Relaxed structures from a DFT study of these cases:
- C on O's site with added H near the interface of amorphous HfO2 on amorphous In3GaZn2O8
- C on O's site near the interface of amorphous HfO2 on amorphous In3GaZn2O8

They can include metastable forms and reference structures, such as a clean host or a free molecule. Learned potentials proposed many of the starting structures, and made any amorphous part.

A periodic cell (CGa10Hf40In30O159Zn20), relaxed in r2SCAN:
260
Lattice="11 0 0 0 11 0 0 0 26.6804" pbc="T T T"
In 1.725 9.262 0.248
O 4.358 5.753 0.321
O 5.067 0.015 0.51
Ga 0.844 4.089 0.724
O 3.473 8.277 0.724
In 9.625 1.838 0.928
O 10.511 5.399 0.889
Zn 5.068 1.875 1.09
O 0.406 7.795 1.12
O 7.004 5.307 1.417
Zn 6.908 7.394 1.401
O 7.41 9.67 1.479
O 8.854 7.352 1.584
In 9.621 9.396 1.772
O 0.607 2.618 1.902
O 1.949 5.071 1.943
O 0.713 10.218 1.895
In 1.894 0.956 2.003
In 4.864 9.528 1.962
In 3.65 6.525 2.089
Zn 7.222 0.413 2.316
In 8.889 5.264 2.311
Zn 5.918 4.13 2.448
Ga 0.731 6.458 2.391
O 9.247 0.41 2.452
O 3.59 2.146 2.458
O 6.449 2.289 2.469
O 9.164 3.201 2.715
O 5.382 7.625 2.729
O 3.134 10.413 2.961
Zn 3.031 3.815 3.255
O 2.108 7.331 3.307
O 4.592 5.045 3.449
O 10.504 5.921 3.64
O 5.774 10.716 3.564
In 1.534 9.245 3.695
Zn 4.226 0.85 3.909
Zn 7.769 2.479 3.914
In 0.013 3.37 3.95
O 10.271 9.094 3.872
O 0.734 1.26 4.246
O 7.886 5.643 4.199
In 9.958 0.14 4.475
In 5.752 6.633 4.618
In 9.219 7.386 4.606
O 1.848 4.001 4.729
O 7.278 8.137 4.83
O 8.008 0.715 4.872
In 6.629 9.963 5.348
O 3.568 1.287 5.61
O 6.996 3.138 5.597
O 9.755 3.656 5.568
O 3.831 7.008 5.653
Ga 8.043 4.68 5.819
O 1.837 9.387 5.762
In 2.581 5.36 6.123
In 1.585 1.006 6.221
O 6.306 5.575 6.298
O 10.63 0.009 6.476
O 9.881 7.847 6.51
O 4.792 9.717 6.464
Ga 3.34 8.538 6.554
In 7.63 1.483 6.834
Zn 5.436 3.614 6.812
Zn 0.252 9.126 6.936
Ga 4.323 0.418 7.11
O 7.52 10.414 7.202
O 3.762 4.297 7.403
O 0.983 5.588 7.386
O 5.632 1.636 7.481
In 10.657 3.948 7.524
O 8.783 5.211 7.472
O 0.884 2.232 7.821
Ga 9.132 6.975 7.909
O 2.719 0.218 7.965
O 9.059 2.328 8.01
Zn 6.201 6.153 8.092
O 2.76 8.101 8.252
In 10.252 0.585 8.502
O 6.215 4.175 8.652
O 7.517 7.529 8.658
O 0.347 9.728 8.817
Zn 1.415 6.716 8.955
In 7.008 9.585 9.043
Zn 2.088 1.869 9.338
O 10.383 7.07 9.263
In 8.054 3.702 9.44
Zn 5.62 1.558 9.537
In 4.201 4.482 9.469
O 10.174 4.342 9.645
In 2.436 9.74 9.571
O 5.219 10.629 9.554
O 3.948 2.466 9.832
O 5.213 6.418 9.786
O 8.922 10.175 9.782
O 7.353 1.9 10.198
O 2.587 5.683 10.246
Ga 10.405 8.856 10.278
O 10.648 1.218 10.38
O 1.244 8.107 10.727
O 2.311 0.446 10.755
Ga 9.834 5.983 10.782
O 8.092 5.224 10.952
In 6.986 6.955 10.98
In 3.769 7.182 11.138
O 6.504 8.938 11.057
O 1.649 2.985 11.222
In 8.571 0.642 11.336
In 10.584 3.149 11.308
O 9.112 7.709 11.313
O 3.574 9.173 11.405
Ga 5.162 10.155 11.468
Zn 0.732 0.437 11.88
In 3.516 1.921 11.896
O 4.039 4.054 12.116
O 10.713 9.753 12.1
In 2.025 4.803 12.157
O 10.938 5.438 12.175
O 5.344 0.883 12.251
O 5.405 6.701 12.519
C 9.392 2.067 12.725
In 1.233 8.341 12.811
O 7.76 10.476 12.977
In 9.028 8.798 13.12
Ga 5.1 5.018 13.22
O 2.593 6.642 13.171
O 10.543 1.375 13.347
O 2.405 0.985 13.499
Zn 8.223 3.364 13.484
O 5.075 9.823 13.656
O 6.502 4.04 13.818
Zn 5.838 8.056 13.943
O 1.118 3.932 13.971
O 10.627 7.57 13.951
O 7.663 7.623 14.063
Hf 6.315 0.346 14.173
Zn 3.28 10.4 14.296
Hf 10.925 5.637 14.403
O 9.156 4.702 14.568
Hf 1.117 2.069 14.732
O 2.215 8.755 14.672
O 4.348 5.265 14.937
Zn 9.822 0.541 15.091
O 5.17 1.929 15.104
Hf 3.152 6.972 15.296
O 8.03 0.374 15.407
O 0.565 10.933 15.447
Zn 8.246 6.641 15.549
O 4.897 7.943 15.669
O 10.4 2.405 15.755
Hf 5.789 3.886 15.782
O 1.485 5.934 15.819
O 2.427 2.396 16.215
O 5.825 10.748 16.183
O 3.128 10.718 16.272
O 7.486 2.804 16.383
O 6.911 5.435 16.436
O 10.013 6.002 16.359
Hf 9.259 3.893 16.52
Hf 1.424 9.691 16.723
Hf 4.341 1.191 16.841
O 7.642 7.942 17.04
Hf 5.814 8.925 17.182
Hf 7.763 0.927 17.325
O 2.532 7.829 17.292
O 4.63 3.42 17.363
O 10.832 8.313 17.404
O 0.145 4.111 17.629
O 9.488 10.697 17.633
Hf 0.654 6.428 17.672
Hf 2.032 3.314 17.928
O 5.936 1.279 18.317
O 9.225 2.075 18.285
O 8.611 4.644 18.281
Hf 9.043 8.809 18.316
Hf 7.057 6.034 18.375
O 5.317 7.391 18.442
O 4.491 9.897 18.525
O 7.231 10.034 18.517
O 1.31 10.654 18.502
O 3.357 1.867 18.673
O 2.201 5.179 18.729
O 0.895 2.124 19.13
Hf 10.482 0.56 19.237
Hf 5.232 3.001 19.448
O 5.969 4.824 19.379
Hf 3.608 8.146 19.364
Hf 10.062 3.67 19.47
O 10.69 5.872 19.523
O 8.358 7.202 19.491
O 1.491 7.717 19.74
O 10.008 9.498 19.988
Hf 5.906 10.696 20.032
Hf 2.507 0.661 20.091
O 6.832 2.448 20.5
Hf 1.536 5.777 20.646
O 4.528 1.042 20.725
O 9.835 1.931 20.727
O 3.629 6.584 20.664
O 2.731 9.698 20.74
O 8.746 4.5 20.779
O 5.1 9.039 20.917
O 0.644 0.176 21.014
O 0.512 3.981 21.046
O 4.276 3.689 21.142
Hf 9.301 6.361 21.145
Hf 0.707 9.074 21.187
O 7.34 10.677 21.38
O 2.308 1.915 21.717
O 0.107 6.984 21.89
Hf 7.48 3.486 21.995
Hf 0.331 2.133 22.09
O 8.027 7.624 22.088
Hf 4.404 5.494 22.215
O 6.417 5.211 22.382
O 2.266 5.638 22.543
Hf 4.154 2.147 22.649
Hf 3.91 9.135 22.586
Hf 8.209 9.538 22.657
O 1.963 8.567 22.822
O 10.224 9.403 22.79
O 4.203 0.03 23.111
O 8.864 5.395 23.106
O 6.189 2.362 23.256
O 8.897 2.622 23.276
O 4.803 7.371 23.281
O 4.041 4.053 23.624
O 0.618 0.668 23.727
O 0.444 3.246 23.815
Hf 7.264 6.602 23.805
Hf 1.355 6.871 23.825
O 8.622 10.932 24.241
O 7.276 8.665 24.261
Hf 9.735 4.202 24.532
O 3.217 1.832 24.551
Hf 7.53 1.71 24.676
Hf 10.508 10.251 24.683
O 6.136 0.194 24.918
O 10.933 5.91 24.9
O 3.736 9.204 24.86
O 5.761 5.791 24.992
O 2.804 6.308 25.058
O 0.582 8.504 25.235
Hf 4.131 0.122 25.257
Hf 1.187 1.889 25.273
O 8.061 3.513 25.499
O 8.393 6.296 25.508
Hf 3.873 4.321 25.592
Hf 4.491 7.387 25.584
Hf 7.282 9.904 26.077
O 10.849 0.564 26.198
O 10.614 3.124 26.193
O 9.289 9.16 26.215
O 2.184 3.508 26.275
Zn 6.766 4.688 26.297
Hf 10.034 7.118 26.344
O 5.295 3.148 26.355
O 2.393 0.323 26.513
O 6.044 8.299 26.548
O 7.938 0.962 26.624

A periodic cell (CGa10Hf40In30O159Zn20, net moment 2 μB), relaxed in r2SCAN:
260
Lattice="11 0 0 0 11 0 0 0 26.6804" pbc="T T T"
O 4.346 5.725 0.326
In 1.718 9.246 0.271
O 5.057 0.003 0.517
Ga 0.839 4.072 0.745
O 3.465 8.248 0.723
O 10.507 5.383 0.917
In 9.626 1.826 0.955
Zn 5.048 1.873 1.069
O 0.402 7.773 1.129
O 6.992 5.296 1.434
Zn 6.904 7.394 1.435
O 7.422 9.634 1.477
O 8.854 7.328 1.602
In 9.616 9.377 1.803
O 0.57 2.607 1.919
In 4.845 9.49 1.949
O 0.699 10.193 1.922
In 1.859 0.94 2.004
O 1.935 5.032 1.998
In 3.65 6.487 2.102
Zn 7.215 0.415 2.232
In 8.873 5.246 2.336
O 3.549 2.156 2.399
Ga 0.726 6.442 2.407
O 9.23 0.393 2.48
O 6.394 2.258 2.518
Zn 5.915 4.106 2.452
O 9.119 3.181 2.769
O 5.369 7.595 2.764
O 3.118 10.396 2.947
Zn 3.008 3.782 3.309
O 2.114 7.319 3.297
O 4.584 5 3.47
O 5.782 10.697 3.511
O 10.51 5.884 3.671
In 1.548 9.225 3.742
Zn 4.26 0.866 3.789
O 10.269 9.07 3.906
Zn 7.724 2.399 3.973
In 10.965 3.396 3.979
O 7.89 5.589 4.24
O 0.666 1.28 4.253
In 9.936 0.113 4.521
In 5.757 6.549 4.656
In 9.233 7.349 4.67
O 1.843 3.878 4.827
O 7.271 8.06 4.848
O 7.997 0.666 4.943
In 6.618 9.911 5.277
O 3.479 1.354 5.428
O 7.049 3.052 5.694
O 9.79 3.655 5.662
O 3.842 6.865 5.726
O 1.845 9.173 5.807
Ga 8.071 4.616 5.857
In 1.521 1.285 6.208
In 2.598 5.227 6.233
O 6.296 5.463 6.345
O 4.716 9.682 6.31
O 10.678 0.062 6.524
O 9.884 7.926 6.552
Ga 3.368 8.413 6.589
Ga 4.214 0.395 6.826
Zn 5.471 3.548 6.847
In 7.595 1.358 6.983
Zn 0.287 9.184 6.967
O 7.453 10.273 7.145
O 5.524 1.529 7.383
O 3.796 4.173 7.51
O 8.777 5.313 7.461
O 0.991 5.536 7.466
In 10.537 3.994 7.687
O 2.689 0.345 7.827
O 0.823 2.295 7.943
Ga 9.12 7.064 7.942
O 9.038 2.299 8.098
Zn 6.409 6.029 8.142
O 2.942 8.065 8.391
In 10.33 0.579 8.574
O 7.52 7.556 8.748
O 6.325 4.026 8.759
O 0.521 9.746 8.858
Zn 1.405 6.691 8.985
In 6.994 9.676 9.056
O 10.382 7.008 9.286
Zn 5.344 1.251 9.391
Zn 2.082 2.038 9.396
O 7.201 0.895 9.541
In 2.618 9.917 9.457
In 4.333 4.432 9.559
O 4.83 10.328 9.596
In 7.991 3.337 9.72
O 9.088 9.981 9.697
O 10.022 4.238 9.826
O 5.324 6.378 9.764
O 3.974 2.428 9.897
O 2.672 5.637 10.2
Ga 10.524 8.774 10.268
O 10.377 1.236 10.539
O 2.261 0.507 10.735
In 3.75 7.354 10.694
O 1.31 7.924 10.718
Ga 9.784 5.918 10.81
In 6.993 7.077 11.044
O 6.582 9.102 11.113
In 8.463 0.471 11.161
O 1.631 3.015 11.19
O 7.998 5.28 11.2
O 9.152 7.677 11.346
O 3.465 9.14 11.639
Ga 5.087 10.122 11.579
In 10.601 3.069 11.671
C 8.318 2.679 11.814
Zn 0.724 0.392 11.85
In 3.549 1.945 11.951
O 4.055 4.088 12.091
In 2.046 4.852 12.099
O 10.834 9.679 12.058
O 5.419 0.894 12.195
O 10.883 5.286 12.19
O 5.252 6.837 12.458
In 1.402 8.362 12.786
Zn 8.156 4.229 12.993
O 8.056 10.675 13.009
In 9.15 8.8 13.128
O 10.826 1.507 13.171
Ga 4.989 5.17 13.216
O 2.282 6.503 13.438
O 2.619 1.015 13.585
O 5.199 9.873 13.656
O 6.441 4.239 13.783
O 1.215 3.921 13.947
O 10.716 7.595 13.94
O 7.686 7.675 14.011
Zn 5.829 8.044 13.953
Hf 6.372 0.435 14.197
Hf 0.103 5.687 14.417
Zn 3.393 10.39 14.365
O 9.258 4.751 14.461
Zn 9.789 0.752 14.702
Hf 1.197 2.058 14.709
O 2.265 8.797 14.713
O 4.34 5.336 14.973
O 5.24 1.976 15.054
O 8.084 0.447 15.38
Hf 3.136 6.989 15.388
O 0.492 10.979 15.395
Zn 8.324 6.724 15.524
O 10.428 2.463 15.668
Hf 5.853 3.943 15.74
O 4.903 8 15.667
O 1.549 5.863 15.967
O 2.484 2.437 16.228
O 5.849 10.793 16.154
O 7.526 2.844 16.345
O 10.063 6.029 16.308
O 3.122 10.782 16.308
Hf 9.289 3.937 16.434
O 6.984 5.483 16.382
Hf 1.379 9.77 16.669
Hf 4.364 1.269 16.825
O 7.662 7.977 17.02
Hf 5.827 8.963 17.186
Hf 7.808 0.962 17.309
O 4.712 3.442 17.326
O 2.533 7.865 17.328
O 10.832 8.345 17.391
O 0.13 4.119 17.627
O 9.496 10.717 17.649
Hf 0.657 6.472 17.72
Hf 2.01 3.35 17.924
O 8.63 4.668 18.229
O 5.96 1.308 18.297
O 9.236 2.091 18.282
Hf 7.088 6.052 18.345
Hf 9.049 8.841 18.317
O 5.325 7.412 18.419
O 4.511 9.916 18.53
O 7.239 10.06 18.509
O 1.305 10.696 18.479
O 3.379 1.924 18.669
O 2.201 5.188 18.766
O 0.904 2.148 19.138
Hf 10.489 0.577 19.24
Hf 3.605 8.163 19.346
Hf 5.254 3.03 19.43
O 5.992 4.851 19.357
Hf 10.046 3.688 19.451
O 10.681 5.88 19.531
O 8.362 7.219 19.484
O 1.473 7.721 19.739
O 10.018 9.511 19.993
Hf 5.92 10.721 20.032
Hf 2.516 0.685 20.069
O 6.832 2.451 20.504
O 4.528 1.05 20.719
O 9.832 1.948 20.729
Hf 1.529 5.786 20.666
O 3.627 6.617 20.672
O 2.73 9.709 20.721
O 8.716 4.518 20.751
O 5.114 9.066 20.922
O 0.656 0.192 21.01
O 4.293 3.703 21.132
O 0.491 4 21.057
Hf 9.295 6.366 21.146
Hf 0.71 9.088 21.19
O 7.354 10.684 21.385
O 2.312 1.932 21.709
O 0.1 6.99 21.902
Hf 7.491 3.484 22
Hf 0.335 2.147 22.084
O 8.025 7.626 22.096
Hf 4.405 5.5 22.206
O 6.417 5.206 22.39
Hf 4.155 2.152 22.642
O 2.269 5.644 22.552
Hf 3.917 9.135 22.577
Hf 8.206 9.541 22.669
O 1.968 8.57 22.818
O 10.22 9.414 22.797
O 4.195 0.034 23.112
O 8.862 5.381 23.101
O 6.191 2.36 23.261
O 8.89 2.617 23.294
O 4.813 7.369 23.281
O 4.039 4.056 23.616
O 0.612 0.669 23.734
O 0.441 3.246 23.822
Hf 7.26 6.592 23.806
Hf 1.351 6.878 23.833
O 7.274 8.653 24.273
O 8.613 10.925 24.27
Hf 9.73 4.199 24.545
O 3.217 1.84 24.559
Hf 7.517 1.711 24.694
Hf 10.508 10.249 24.695
O 6.132 0.186 24.93
O 10.932 5.909 24.911
O 3.747 9.196 24.857
O 5.759 5.786 25
O 2.801 6.303 25.06
O 0.586 8.503 25.244
Hf 4.124 0.116 25.257
Hf 1.18 1.888 25.277
O 8.06 3.506 25.519
O 8.393 6.272 25.511
Hf 3.869 4.302 25.587
Hf 4.485 7.375 25.584
Hf 7.282 9.881 26.078
O 10.842 0.562 26.212
O 10.608 3.117 26.203
O 9.291 9.142 26.224
O 5.308 3.132 26.335
O 2.178 3.505 26.288
Zn 6.768 4.694 26.305
Hf 10.028 7.106 26.357
O 2.382 0.304 26.512
O 6.034 8.285 26.567
O 7.917 0.956 26.665

A periodic cell (CGa10Hf40In30O159Zn20, charge +2), relaxed in r2SCAN:
260
Lattice="11 0 0 0 11 0 0 0 26.6804" pbc="T T T"
In 1.718 9.257 0.247
O 4.351 5.754 0.328
O 5.058 0.021 0.515
Ga 0.84 4.084 0.732
O 3.469 8.278 0.729
In 9.629 1.832 0.931
O 10.508 5.395 0.896
Zn 5.055 1.883 1.086
O 0.406 7.789 1.124
O 7 5.313 1.419
Zn 6.907 7.401 1.41
O 7.41 9.663 1.476
O 8.855 7.351 1.596
In 9.617 9.399 1.773
O 0.601 2.612 1.909
O 0.707 10.219 1.894
In 1.899 0.953 1.978
O 1.946 5.068 1.955
In 4.854 9.531 1.964
In 3.645 6.53 2.098
Zn 7.213 0.427 2.264
In 8.885 5.257 2.313
Zn 5.902 4.139 2.436
Ga 0.729 6.456 2.399
O 9.24 0.411 2.456
O 3.582 2.155 2.453
O 6.436 2.297 2.468
O 9.163 3.199 2.74
O 5.38 7.63 2.742
O 3.128 10.421 2.97
Zn 3.02 3.817 3.258
O 2.102 7.332 3.326
O 4.587 5.047 3.465
O 5.774 10.731 3.549
O 10.505 5.91 3.651
In 1.528 9.251 3.691
Zn 4.226 0.868 3.892
Zn 7.746 2.467 3.907
O 10.272 9.101 3.885
In 0.011 3.37 3.954
O 7.894 5.635 4.215
O 0.727 1.26 4.269
In 9.958 0.143 4.479
In 5.76 6.622 4.619
In 9.226 7.386 4.599
O 1.846 3.988 4.75
O 8.006 0.705 4.869
O 7.284 8.117 4.864
In 6.629 9.958 5.311
O 3.572 1.322 5.601
O 7.027 3.125 5.622
O 9.772 3.636 5.606
O 3.836 7.009 5.674
Ga 8.064 4.671 5.822
O 1.82 9.438 5.777
In 2.607 5.346 6.118
In 1.583 0.97 6.215
O 6.314 5.563 6.311
O 4.792 9.725 6.448
O 10.59 0.06 6.529
O 9.903 7.849 6.514
Ga 3.329 8.557 6.53
In 7.69 1.455 6.822
Zn 5.467 3.615 6.816
Zn 0.205 9.193 6.944
Ga 4.365 0.445 7.057
O 7.508 10.389 7.185
O 3.782 4.279 7.419
O 1.019 5.551 7.414
O 5.683 1.639 7.495
In 10.675 3.947 7.526
O 8.798 5.201 7.496
O 2.773 0.244 7.945
O 0.854 2.192 7.902
Ga 9.163 6.969 7.903
O 9.049 2.311 8.092
Zn 6.21 6.176 8.083
O 2.76 8.112 8.241
In 10.306 0.66 8.622
O 6.245 4.201 8.689
O 7.563 7.492 8.717
Zn 1.449 6.717 8.938
O 0.366 9.81 8.861
In 7.019 9.557 9.012
Zn 2.259 1.896 9.211
O 10.421 7.098 9.257
In 8.078 3.735 9.438
Zn 5.693 1.583 9.523
In 4.229 4.513 9.473
In 2.477 9.747 9.536
O 5.288 10.664 9.582
O 10.142 4.378 9.679
O 4.018 2.489 9.834
O 5.248 6.447 9.797
O 8.924 10.198 9.782
O 2.613 5.705 10.257
Ga 10.429 8.886 10.288
O 7.338 2.036 10.383
O 2.308 0.489 10.648
O 10.426 1.247 10.679
O 1.242 8.14 10.748
Ga 9.893 6.036 10.78
In 7.006 6.969 11.005
In 3.784 7.207 11.139
O 6.544 8.955 11.062
O 1.679 3 11.177
O 8.132 5.184 11.178
O 9.139 7.722 11.311
In 8.414 0.576 11.353
In 10.66 3.252 11.374
O 3.589 9.203 11.385
Ga 5.189 10.159 11.47
Zn 0.837 0.375 11.848
In 3.526 1.917 11.863
O 4.063 4.033 12.109
O 10.726 9.794 12.149
In 2.086 4.794 12.171
O 10.987 5.449 12.159
O 5.332 0.877 12.273
O 5.406 6.704 12.515
C 9.338 2.061 12.824
In 1.231 8.323 12.829
Zn 8.245 4.06 12.876
O 7.772 10.468 12.994
In 9.053 8.795 13.146
Ga 5.111 5.014 13.21
O 2.596 6.62 13.179
O 2.253 0.912 13.375
O 10.231 1.536 13.511
O 6.54 4.013 13.727
O 5.086 9.816 13.665
O 1.085 3.825 13.919
O 10.625 7.532 13.94
O 7.676 7.554 13.997
Zn 5.851 8.045 13.955
Hf 6.299 0.352 14.215
Zn 3.27 10.373 14.268
Hf 10.961 5.594 14.399
O 9.261 4.497 14.459
O 2.239 8.722 14.66
Hf 1.128 1.993 14.792
O 4.367 5.246 14.919
O 5.145 1.919 15.062
Hf 3.161 6.945 15.304
O 8.016 0.381 15.411
O 0.608 10.86 15.369
Zn 9.848 0.355 15.551
Zn 8.256 6.695 15.567
Hf 5.821 3.864 15.732
O 4.901 7.932 15.666
O 1.492 5.873 15.806
O 10.458 2.291 15.862
O 2.446 2.422 16.186
O 3.113 10.747 16.223
O 5.808 10.763 16.199
O 9.982 5.949 16.262
O 7.47 2.768 16.372
O 6.944 5.418 16.375
Hf 9.242 3.833 16.476
Hf 1.47 9.644 16.74
Hf 4.335 1.211 16.844
O 7.636 7.958 17.009
O 2.509 7.811 17.247
Hf 5.794 8.921 17.192
O 4.693 3.389 17.319
Hf 7.702 0.922 17.353
O 10.809 8.283 17.377
O 0.117 4.117 17.598
O 9.492 10.694 17.57
Hf 0.632 6.398 17.66
Hf 1.992 3.32 17.92
O 8.61 4.633 18.217
O 5.903 1.262 18.336
O 9.178 2.052 18.291
Hf 7.058 6.015 18.341
Hf 9.034 8.796 18.318
O 5.319 7.386 18.433
O 4.471 9.89 18.511
O 7.231 10.033 18.518
O 1.301 10.654 18.47
O 3.336 1.89 18.657
O 2.181 5.172 18.704
O 0.863 2.124 19.101
Hf 10.466 0.562 19.241
O 5.965 4.824 19.346
Hf 3.629 8.141 19.419
Hf 5.225 3.009 19.455
Hf 10.035 3.671 19.459
O 10.677 5.875 19.493
O 8.349 7.191 19.46
O 1.506 7.72 19.729
O 10.002 9.514 19.958
Hf 5.881 10.688 20.044
Hf 2.496 0.671 20.09
O 6.818 2.449 20.496
Hf 1.525 5.778 20.647
O 4.506 1.035 20.716
O 9.821 1.935 20.716
O 8.706 4.508 20.733
O 3.624 6.547 20.655
O 2.715 9.711 20.744
O 5.065 9.016 20.904
O 0.629 0.181 20.994
O 0.487 3.987 21.024
O 4.275 3.689 21.143
Hf 9.287 6.355 21.144
Hf 0.7 9.073 21.189
O 7.312 10.66 21.382
O 2.291 1.923 21.707
O 0.099 6.985 21.862
Hf 7.478 3.483 21.999
Hf 0.313 2.137 22.097
O 8.02 7.62 22.076
Hf 4.394 5.491 22.237
O 6.409 5.205 22.385
O 2.248 5.635 22.539
Hf 3.89 9.138 22.61
Hf 4.144 2.147 22.655
Hf 8.197 9.533 22.663
O 1.948 8.566 22.819
O 10.215 9.403 22.775
O 4.203 0.033 23.11
O 8.863 5.38 23.079
O 6.183 2.358 23.249
O 8.896 2.617 23.271
O 4.785 7.373 23.275
O 4.027 4.047 23.63
O 0.605 0.67 23.716
O 0.439 3.251 23.812
Hf 7.263 6.591 23.805
Hf 1.35 6.865 23.835
O 8.615 10.923 24.243
O 7.274 8.649 24.26
O 3.207 1.826 24.549
Hf 9.725 4.205 24.539
Hf 7.523 1.705 24.678
Hf 10.505 10.247 24.679
O 6.133 0.188 24.921
O 10.929 5.907 24.901
O 3.727 9.204 24.859
O 5.755 5.796 24.991
O 2.8 6.306 25.058
O 0.578 8.499 25.233
Hf 4.128 0.123 25.264
Hf 1.179 1.89 25.268
O 8.048 3.51 25.491
O 8.402 6.27 25.496
Hf 3.862 4.322 25.602
Hf 4.488 7.387 25.593
Hf 7.284 9.895 26.076
O 10.846 0.559 26.19
O 10.607 3.122 26.194
O 9.288 9.151 26.213
O 2.178 3.499 26.282
Zn 6.762 4.688 26.298
Hf 10.033 7.113 26.35
O 5.291 3.151 26.353
O 2.387 0.32 26.512
O 7.932 0.96 26.632
O 6.04 8.298 26.55
